Computed values

* wurtzite InAs (space group P63mc, #186), Hg_In, 1 of 18 replaced: r2SCAN (remark: doubtful) ΔE_sub 1.51 eV
* Sc3Cu2Al7 (space group C2/m), Si substituting for Al (6-fold site), 1 in 21: r2SCAN ΔE_sub 0.17 eV
* KFeFCl2 (space group P4/mmm, #123), S_F, 1 of 6 replaced: r2SCAN ΔE_sub 4.02 eV
* TaNbAsP (space group Pc, #7), Zr_Ta (site 1 of 2), 1 of 8 replaced: PET-OMAD-S (machine-learned potential) ΔE_sub -0.82 eV
* Ba2Zn2PAsO (space group Cm, #8), Cu_Zn (site 2 of 2), 1 of 8 replaced: r2SCAN ΔE_sub 0.90 eV
* lithium niobite (LiNbO2), Sb_Nb, 1 of 8 replaced: PBEsol ΔE_sub 6.18 eV
* Ga2Al2N3As (space group P1, #1), Ge_As (next to 1 Al and 3 Ga), 1 of 4 replaced: r2SCAN+D3(BJ)-ATM (remark: doubtful: it includes the strain energy of another functional's geometry) ΔE_sub 0.90 eV
* Zr2TaC2N (space group P3m1, #156), Si_C (next to 3 Ta and 3 Zr), 1 of 8 replaced: SCAN (remark: doubtful: it includes the strain energy of another functional's geometry) ΔE_sub 3.26 eV
* Ge2Sb4S3Te5 (space group Cm, #8), In_Ge (site 2 of 2), 1 of 6 replaced: LDA (remark: doubtful: it includes the strain energy of another functional's geometry) ΔE_sub 0.05 eV
* InAlPAs (space group I212121, #24), Ge_Al, 1 of 8 replaced: LDA (remark: doubtful: it includes the strain energy of another functional's geometry) ΔE_sub 1.85 eV
* w-BN, F_N, 1 of 36 replaced: HSE06 (remark: doubtful: it includes the strain energy of another functional's geometry) ΔE_sub 7.36 eV
* FePd3 (space group I4/mmm, #139), Ni_Fe, 1 of 8 replaced: r2SCAN ΔE_sub 0.66 eV
* Sr2AgGeSi2 (space group Fmmm, #69), Al_Si, 1 of 8 replaced: r2SCAN ΔE_sub 0.43 eV
* Fe5Pt4Ni4 (space group P-1, #2), Ga_Fe (next to 4 Fe, 3 Ni and 5 Pt), 1 of 10 replaced: PBEsol ΔE_sub -0.86 eV
* MgTaNi2 (space group P4/mmm, #123), Nb_Ta, 1 of 8 replaced: PET-MAD-S 1.6 (machine-learned potential) ΔE_sub 0.19 eV
* Zr4PtGa3 (space group Pmm2, #25), Au_Pt, 1 of 4 replaced: PBEsol ΔE_sub 1.02 eV
* Sr2PbO4-type Cd2SnO4, Al_Sn, 1 of 4 replaced: PET-OMat-S (machine-learned potential) ΔE_sub -1.27 eV
* YB2C (space group Pbam), P substituting for B (next to 1 B and 2 C), 1 in 16: HSE06 ΔE_sub 1.48 eV
* rhombohedral KNbO3 (space group R3m, #160), Mn_Nb, 1 of 7 replaced: AM05 (remark: doubtful: it includes the strain energy of another functional's geometry) ΔE_sub 6.12 eV
* GeSi5 (space group Pm, #6), As_Ge, 1 of 8 replaced: r2SCAN (remark: doubtful) ΔE_sub 0.48 eV
* Pb5SnS2Te4 (space group Pm, #6), Sb_Pb (site 3 of 5), 1 of 10 replaced: PBEsol ΔE_sub 1.10 eV
* ordered GaP0.75As0.25 (space group R3m, #160), Si_Ga (site 6 of 8), 1 of 24 replaced: mBEEF (remark: doubtful: it includes the strain energy of another functional's geometry) ΔE_sub 1.77 eV
* InAl5N3As3 (space group Cm, #8), Se_As (site 2 of 3), 1 of 9 replaced: AM05 (remark: doubtful: it includes the strain energy of another functional's geometry) ΔE_sub -0.63 eV
* ordered Ge0.7Si0.3 (space group I-4m2, #119), Sb_Ge (site 3 of 4), 1 of 21 replaced: PET-MAD-S 1.6 (machine-learned potential) ΔE_sub 0.78 eV
* Mg2YPt9 (space group P4/mmm), Ag substituting for Mg, 1 in 4: PBEsol ΔE_sub 2.58 eV
* In4N2PAs (space group P3m1, #156), Ge_P, 1 of 4 replaced: PET-MAD-S 1.6 (machine-learned potential) ΔE_sub 1.56 eV
* rock-salt ZnO (space group Fm-3m), Na substituting for Zn, 1 in 27: r2SCAN ΔE_sub 0.75 eV
* LuCuAs2 (space group P4/nmm, #129), Mn_Cu, 1 of 8 replaced: HSE06 (remark: doubtful) ΔE_sub -0.45 eV
* AlSe (space group P63mc, #186), As_Se (site 4 of 4), 1 of 24 replaced: rVV10 ΔE_sub 1.68 eV
* RuRhNiAl3 (space group P4mm), Ge substituting for Al (next to 6 Al, 4 Ni and 4 Ru), 1 in 12: r2SCAN ΔE_sub 1.04 eV
* Ta3MnSe8 (space group Imm2, #44), Bi_Se (site 4 of 4), 1 of 16 replaced: rVV10 (remark: not the ground state) ΔE_sub 0.80 eV
* Ba3Ta4O12 (space group Im-3m, #229), Nb_Ta, 1 of 8 replaced: r2SCAN ΔE_sub 0.34 eV